calcium lead oxide (Ca$_2$Pb$_3$O$_8$) (C2/m) was studied in r²SCAN, at 300 K, where its conduction-band density of states effective mass equals 0.37 m0 and its DOS effective mass m$_d$* for holes equals 7.98 m0. Within r²SCAN+rVV10, stannite ZnAg$_2$GeS$_4$ is found to have a conduction-band density of states effective mass of 0.19 m0, a DOS effective mass m$_d$* for holes of 2.03 m0, a smallest vertical gap to the next band up among states near the conduction band edge of 1.88 eV, a smallest principal value of the conduction-band effective mass tensor of 0.18 m0, a largest principal value of the conduction-band effective mass tensor of 0.24 m0 and an energy separation between the CBM and the opposite-spin conduction band edge of 0.00 eV. strontium scandium telluride (SrSc$_2$Te$_4$) (Pnma) was studied in r²SCAN+rVV10, where its conduction-band density of states effective mass equals 0.73 m0, its DOS effective mass m$_d$* for holes equals 0.68 m0, its smallest vertical gap to the next band up among states near the conduction band edge equals 0.13 eV, its smallest principal value of the conduction-band effective mass tensor equals 0.29 m0, its largest principal value of the conduction-band effective mass tensor equals 1.46 m0 and its energy separation between the CBM and the opposite-spin conduction band edge equals 0.00 eV. Within DFT-r2SCAN, TiSb12O20 (I23) is found to have a conduction-band density of states effective mass of 3.10 m0, a DOS effective mass m$_d$* for holes of 3.24 m0, a smallest vertical gap to the next band up among states near the conduction band edge of 0.00 eV, a smallest principal value of the conduction-band effective mass tensor of 1.00 m0, a largest principal value of the conduction-band effective mass tensor of 1.00 m0 and an energy separation between the CBM and the opposite-spin conduction band edge of 0.00 eV. Li2ZnSiSe4 (I-42m) was studied in r²SCAN+rVV10, where its conduction-band density of states effective mass equals 0.23 m0, its DOS effective mass m$_d$* for holes equals 3.08 m0, its smallest vertical gap to the next band up among states near the conduction band edge equals 0.54 eV, its smallest principal value of the conduction-band effective mass tensor equals 0.21 m0, its largest principal value of the conduction-band effective mass tensor equals 0.29 m0 and its energy separation between the CBM and the opposite-spin conduction band edge equals 0.00 eV. As measured, GaAs (F-43m) has a hole mass of 0.48 m_e (density-of-states). As measured, GaAs (zincblende, F-43m) has an electron mass of 0.068 m_e. Within a calculation of effective masses (r²SCAN on HSE06's structure, without spin-orbit coupling), wurtzite gallium arsenide is found to have a conduction-band density of states effective mass of 0.06 m0, a DOS effective mass m$_d$* for holes of 0.88 m0, an average effective mass of holes of 0.55 m0, a smallest vertical gap to the next band up among states near the conduction band edge of 0.05 eV, a smallest principal value of the conduction-band effective mass tensor of 0.06 m0 and a largest principal value of the conduction-band effective mass tensor of 0.06 m0. Within DFT-r2SCAN, zinc-blende GeSi (F-43m) is found to have a conduction-band density of states effective mass of 1.20 m0, a DOS effective mass m$_d$* for holes of 0.95 m0, a smallest vertical gap to the next band up among states near the conduction band edge of 0.30 eV, a smallest principal value of the conduction-band effective mass tensor of 0.29 m0, a largest principal value of the conduction-band effective mass tensor of 0.29 m0 and an energy separation between the CBM and the opposite-spin conduction band edge of 0.00 eV. Within r²SCAN, without spin-orbit coupling, at 300 K, Mg$_2$Ge$_3$O$_8$ (P4$_3$32) is found to have a conduction-band density of states effective mass of 0.35 m0 and a DOS effective mass m$_d$* for holes of 20.62 m0.